DFT results

Task: estimate the RPBE on r2SCAN geometries result for slip by 1/6[11-2] on (111) in Au (gold) (space group Fm-3m, #225) (ε_∥ = +2% (biaxial, in-plane, tension positive)) (remark: not checked against measurements).
Answer: unstable stacking-fault energy, relaxed only along the normal 106 mJ/m² and generalized stacking fault energy (GSFE) at the end of the slip path, relaxed only normal to the fault plane 53.9 mJ/m²

Q: What does optB88-vdW//rev-vdW-DF2 give for the loss of one F atom from adsorbed SiF₄ to the Ir(211) surface, leaving SiF₃* and F* (remark: not checked against measurements)?
A: The surface reaction energy ΔE, each adsorbate in its own cell is -0.14 eV.

Q: What does PBE0-D3(BJ)/SMD//B3LYP-D4 give for the cleavage of the Si–O bond by H₂O₂ (O–O bond retained) in water for the Si(OSiH₃)(OH)₂-OSiH₃ cluster model of SiO₂ (microsolvated by 3 extra waters, 1 mol/L etchant, associative route) (remark: this method missed its lab check)?
A: The relative free energy of the product complex (PC) at 25 °C, with the sum of the isolated reactants set to zero is 46.8 kJ/mol.

Q: What does r2SCAN on r2SCAN+rVV10 geometries give for a surface Mo atom (bonded to 10 Mo, and to I of the adsorbate; 0.1 Å above the adsorbate-free surface's top heavy atom; one of 3 alike) beside intact adsorbed EtI on uncovered (110) face of molybdenum (adsorbed at an areal density of 0.89/nm²) (remark: at best metastable, as a reacted form is lower)?
A: The ground-state q_Bader(Mo) is 0.05 e, the final-state Bader charge of Mo, including the core-hole charge is -0.39 e and the highest minus lowest initial-state Mo 3d5/2 core-level shift (CLS) among like atoms is 0.08 eV.

Q: What does r2SCAN+rVV10 give for a lone Mo adatom on the Ni-alloyed W(110) surface, with Ni in 25% of top-layer sites (remark: not checked against measurements; the added element's arrangement is assumed)?
A: The lowest hopping diffusion barrier is 1.276 eV and the surface exchange barrier is 1.588 eV.

Task: estimate the PBEsol ΔSCF on r2SCAN+rVV10 geometries result for an O atom (bonded to H and C, and to Ga of the surface; donating an H bond to N) of intact adsorbed EtOH on clean (10-10) surface of GaN (adsorbed at an areal density of 1.01/nm²) (remark: its lab check passed, but had no case like this; at best metastable, as a reacted form is lower).
Answer: BE(O 1s) relative to E_vac of the surface prior to adsorption (single-line experimental calibration) 537.44 eV

Q: What does PBEsol on HSE06 geometries give for N on O's site next to a vacancy of In in InGaZnO4 (space group P2/m) (Ga and Zn ordered in rows, charge 0, spin 1, on the In site with 6 O at a mean 2.19 Å and the O site with 1 Ga and 3 In at a mean 2.15 Å, about C1 symmetry, nucleus: N with 1 O at 1.23 Å, 1 Zn at 2.13 Å and 2 In at 2.36 to 2.45 Å, part of the defect and with the most spin)?
A: The ¹⁴N isotropic hyperfine coupling constant is 6.25 MHz, the ¹⁴N dipolar HFCC A_dip (A∥ = A_iso + 2A_dip) is -10.2 MHz, the quadrupolar coupling constant C_Q for nitrogen-14 is 1.43 MHz and the Voronoi atomic spin population ρ is 0.788 electrons.

Task: estimate the r2SCAN-D4/SMD//B3LYP-D4 with no outer waters result for the aqueous conversion of [Hf(O2)(OH)3(H2O)2]⁻ (distorted pentagonal bipyramidal, singlet, ligand bound by 2 O) to [Hf(O2)(OH)3(H2O)]⁻ (trigonal prismatic, singlet, ligand bound by 2 O) (balanced by liquid water; ligand, in any protonation state: peroxide) (remark: not checked against measurements).
Answer: standard Gibbs energy change at 25 °C 5.0 kJ/mol

Task: estimate the r²SCAN result for GaAs (gallium monoarsenide) (space group F-43m, #216) (sheared along [100] on (001), cell otherwise free to relax).
Answer: separation of the gallium–arsenic neighbours most extended by the load when sheared to 0% strain 2.455 Å, separation of the gallium–arsenic neighbours most extended by the load when sheared to 1.4% strain 2.461 Å, separation of the gallium–arsenic neighbours most extended by the load when sheared to 3.5% strain 2.470 Å, separation of the gallium–arsenic neighbours most extended by the load when sheared to 7% strain 2.486 Å, separation of the gallium–arsenic neighbours most extended by the load when sheared to 10.5% strain 2.504 Å and separation of the gallium–arsenic neighbours most extended by the load when sheared to 14% strain 2.524 Å

Q: What does r2SCAN on r2SCAN+rVV10 geometries give for a surface Rh atom (bonded to 9 Rh, and to C of the adsorbate; 0.1 Å above the adsorbate-free surface's top heavy atom; one of 4 alike) beside intact adsorbed dicobalt hexacarbonyl tert-butylacetylene on uncovered (111) face of rhodium (adsorbed at an areal density of 1.01/nm²) (remark: at best metastable, as a reacted form is lower)?
A: The ground-state q_Bader(Rh) is 0.03 e, the final-state Bader charge of Rh, including the core-hole charge is -0.09 e and the highest minus lowest initial-state Rh 3d5/2 core-level shift (CLS) among like atoms is 0.13 eV.

Task: estimate the HSE06+rVV10 on r2SCAN+rVV10 geometries result for one Re atom on free-standing monolayer 1H-MoS2 with one S vacancy in the upper face (remark: the same calculation in r2SCAN+rVV10 missed its lab check; a second code binds it more weakly; a lower state that displaces an atom of the sheet isn't counted).
Answer: binding energy at the most stable site, relative to the free atom (positive = bound) 4.71 eV

Q: What does LAK on r2SCAN geometries give for an In atom (bonded to 5 O; 2.60 Å from the defect) at interstitial H (charge -1; as a hydroxyl; nearest metals In at 2.6 Å, Zn at 2.6 Å, In at 2.7 Å, Zn at 2.7 Å and In at 2.8 Å) in amorphous In-Ga-Zn-O (In:Ga:Zn = 5:1:6) (remark: such values missed their lab check, which had only other elements; a learned potential made the glass; the structure isn't a minimum in HSE06; it may ionize in a larger cell; metals trap two of the electrons, and in HSE06 such forms are almost never as stable as charge +1; the sign means little, as η is near 1)?
A: The QCC C_Q for In-115 is 277 MHz.